With r²SCAN, we obtain for alpha-ThSi2-type LaSi2 [I41/amd] a bulk modulus of 82 GPa. With r²SCAN, we obtain for CaC4O4 [I4/mcm] a bulk modulus of 73 GPa.